optB88-vdW//rev-vdW-DF2 run on SiH2CH3 adsorbed on Si-terminated tetragonal MoSi2(112) (remark: the same calculation in rev-vdW-DF2 missed its lab check) finished: E_form (ref. CH4(g), SiH4(g), H2(g)) = -0.66 eV
PBEsol + transition-state theory with r²SCAN vibrations run on PdSi (Pnma), 0.2 at.% excess Si (remark: the same calculation in r2SCAN missed its lab check on diffusion in compounds; a lower path may exist) finished: Ea of the net-transport (non-tracer) diffusivity of Pd along a at 300 °C = 2.22 eV, base-10 logarithm of the net-transport diffusion coefficient of palladium along [100], as distinct from its tracer value, in cm²/s at 100 °C = -33.9, base-10 logarithm of the net-transport diffusion coefficient of palladium along [100], as distinct from its tracer value, in cm²/s at 300 °C = -23.6, base-10 logarithm of the net-transport diffusion coefficient of palladium along [100], as distinct from its tracer value, in cm²/s at 400 °C = -20.6
DFT (PBEsol) run on Rh3 cluster on H-terminated Si(110) (one H per top Si atom), best structure found, including reacted configurations (remark: the same calculation in r2SCAN+rVV10 missed its lab check; it reacts with the surface, and a lower structure may well be missing) finished: average adatom–adatom binding energy per atom of the cluster, isolated-adatom reference (positive = attractive) = 0.65 eV, energy per atom above the bulk-metal reference = 0.64 eV, binding energy per atom relative to free atoms (positive = bound) = 6.03 eV
rev-vdW-DF2 run on SiMe3Cl adsorbed on θ-TaN(0001), with a full layer of NH in the places of the next N, molecularly adsorbed at 1.12 per nm² (remark: not checked against measurements; an idealized termination) finished: E_ads (negative for stable adsorption) = -0.41 eV
PBEsol on rescaled r²SCAN geometries run on Ru (P63/mmc), free-standing 1.07 nm thick (0001) film, 5 atomic layers, with 7.9 O atoms/nm² adsorbed in an ordered layer on the top face, 300 K, current along [11-20] (remark: not checked against measurements) finished: ballistic conductance divided by width (Gb/W) = 17.2 G₀/nm, ballistic Landauer conductance per cross-sectional area G/A = 1.26 ×10¹⁵ S/m², ballistic G/A as a fraction of the bulk value = 0.854, conductivity relative to bulk at the same constant relaxation time = 0.585, ballistic conductance ratio G/G_clean (same crystallographic direction) = 0.695
DFT-LDA run on t-phase (P42/nmc) ZrO2 with Si dopants on 12.5% of cation sites filling adjacent cation planes in turn, planes normal to b in the polar phase, relaxed lattice, Zr28Si4O64 simulation cell (remark: the same calculation in r2SCAN+rVV10 missed its lab check) finished: one third of the trace of the static dielectric tensor at fixed strain = 27.9, ε_min^S (static, smallest principal value) = 26.1, intermediate principal low-frequency dielectric constant at constant strain, ionic plus electronic = 26.2, largest eigenvalue of the static dielectric tensor at fixed strain = 31.4
transition-state theory on r²SCAN+rVV10 run on a-InGaZnO4 with an OH site density of 6.9 sites/nm², reaction [C4H9S]* + Hf(NMe2)4 → NMe2* + [C4H9S]Hf(NMe2)3 (Hf(NMe2)4 = tetrakis(dimethylamido)hafnium) at a full inhibitor layer of butanethiol (bound by BuSH + OH* → C4H9S* + H2O; 5.2 per nm²), less one molecule per cell,, surface cell area 1.16 nm², p = 10 Pa (remark: not checked against measurements; from a constrained structure, not a true saddle; one patch of a glass that a learned potential made; the slab has a lower form; with estimated vibrations) finished: log10 of the attempt frequency for reaction from the adsorbed state in s⁻¹ at 250 °C = 9.9, base-10 logarithm of the unimolecular rate constant from the adsorbed state in s⁻¹ at 250 °C = -4.8
r²SCAN+rVV10 run on amorphous SiO2 with 4.1 F/nm², ligand transfer F* + Hacac → acac* + HF, which hands acac to a top Si atom (originally bonded to 3 O and 1 F), 1.45 nm² surface cell (remark: this method missed its lab check on barriers; a higher saddle may lie on the way; one patch of a glass that a learned potential made) finished: reaction barrier with respect to the adsorbed reactant = 1.06 eV, transition-state energy vs. reactants at infinite separation = 0.37 eV, backward barrier from the adsorbed product state = 0.17 eV, highest overall barrier between any state and a later state, with the desorption step counted = 1.16 eV
transition-state theory on ωB97M-V//r²SCAN+rVV10 run on a-HfO2 with an OH site density of 6.7 sites/nm², reaction O-[C4H12NSi]* + HfCp2Cl2 → O-Hf(C5H5)2Cl* + [C4H12NSi]Cl (HfCp2Cl2 = dichlorobis(cyclopentadienyl)hafnium) at a full inhibitor layer of bis(dimethylamino)dimethylsilane (bound by SiMe2(NMe2)2 + H* → SiC4H12N* + C2H7N; 1.7 per nm²), less one molecule per cell,, surface cell area 1.19 nm², p = 10 Pa (remark: not checked against measurements; an unconfirmed saddle; one patch of a glass that a learned potential made; with estimated vibrations) finished: base-10 logarithm of the per-site net rate in s⁻¹ at 150 °C, assuming no competing reactions = -14.7, base-10 logarithm of the per-site net rate in s⁻¹ at 250 °C, assuming no competing reactions = -10.0, base-10 logarithm of the per-site net rate in s⁻¹ at 350 °C, assuming no competing reactions = -8.4
rev-vdW-DF2 run on balanced reaction MoI4(g) + 2 HCHO(g) ⟶ Mo(s) + 4 HI(g) + 2 CO(g) (remark: this method missed its lab check, putting depositions too far uphill) finished: electronic contribution to the reaction energy = 1.77 eV, free energy of reaction, ΔGr, at 200 °C and a partial pressure of 1 bar for each gas = -0.50 eV, free energy of reaction, ΔGr, at 300 °C and a partial pressure of 1 bar for each gas = -0.88 eV, free energy of reaction, ΔGr, at 400 °C and a partial pressure of 1 bar for each gas = -1.26 eV
DFT (r2SCAN) run on beta-silicon nitride (P6_3/m, #176), magnesium–hydrogen defect pair (Mg_Si–H_i), charge 0, Cs symmetry, atom: the defect's H, with 1 N and 1 Mg as neighbours finished: angle at the hydrogen atom between its bonds to N and Mg = 73 deg
a collision-limit estimate on CCSD(T)//PBE0-D3(BJ) run on gas-phase reaction GaMe2(acac) → GaMe2 + acac, acac: acetylacetonato (remark: not checked against measurements) finished: maximum possible log10 k∞ at 200 °C, k∞ in s⁻¹ = -30.1, maximum possible log10 k∞ at 300 °C, k∞ in s⁻¹ = -21.2, maximum possible log10 k∞ at 400 °C, k∞ in s⁻¹ = -15.0